DFT results

brizziite (NaSbO3), (10-11) surface, 18.0 Å slab by DFT (PBE) -> E_vac − E_VBM 6.3 eV
WMoTe4 (Pmma), sheet, 2 layers by rSCAN -> E_vac − E_VBM 4.9 eV
Sc2AlN3 (P-3m1), (10-10) surface, 13.4 Å film by DFT (PBE) -> E_vac − E_VBM 3.9 eV
4H-CdI2, 2D form, 2 layers thick by PBE+D3(BJ) -> E_vac − E_VBM 6.3 eV
Al2PAs (P3m1), (11-20) surface, 11.9 Å film by DFT (PBE) -> E_vac − E_VBM 5.5 eV
SiS2 (P21/c), sheet, 3 layers by HSE06 hybrid DFT -> E_vac − E_VBM 7.2 eV
Hg4S2SeTe(010) slab (Cm), 8.6 Å slab by DFT (PBEsol) -> E_vac − E_VBM 5.3 eV
SnHfSr2O6(100) slab (I4/m), 11.5 Å slab by HSE06 hybrid DFT -> E_vac − E_VBM 7.0 eV
SnGe (F-43m), (110) surface, 8.8 Å film, hydrogen-capped by DFT-LDA -> E_vac − E_VBM 4.6 eV
BiSbSeTe2 (R3m), 2D form, 2 layers thick by PBE+D3 (remark: doubtful) -> E_vac − E_VBM 4.6 eV
WS2, 2D form by HSE06 hybrid DFT -> E_vac − E_VBM 6.1 eV
Zn3S2Se (P3m1), (11-20) surface, 5.8 Å film by DFT (PBEsol) -> E_vac − E_VBM 5.9 eV